BaSb₂Se₄ [P2₁/c], tellurium replacing antimony (TeSb), atomic position 4e: 0.01, 0.51, 0.36
functional: DFT-HSE06
(+1/-1) charge transition level above the VBM: 0.93 eV
(+1/-1) charge transition level below the CBM: 0.72 eV

Ruddlesden-Popper Ba2SnO4 [I4/mmm], interstitial Ba
functional: DFT-HSE06
remark: further charges may be stable
(+2/+1) charge transition level above the VBM: 4.30 eV
(+2/+1) charge transition level below the CBM: 0.07 eV
(+1/0) charge transition level above the VBM: 4.35 eV
(+1/0) charge transition level below the CBM: 0.02 eV

KCuS [Pnma], barium replacing potassium (BaK)
functional: r²SCAN+rVV10 with HSE06 band edges
(+1/0) charge transition level above the VBM: 2.66 eV
(+1/0) charge transition level below the CBM: 0.28 eV

Mg₃Nb₂O₈ [Cmce], fluorine replacing oxygen (FO), 16g site at (0.24, 0.12, 0.49)
functional: DFT-HSE06
remark: further charges may be stable
(+1/0) charge transition level above the VBM: 4.22 eV
(+1/0) charge transition level below the CBM: 1.89 eV
(0/-1) charge transition level above the VBM: 4.75 eV
(0/-1) charge transition level below the CBM: 1.37 eV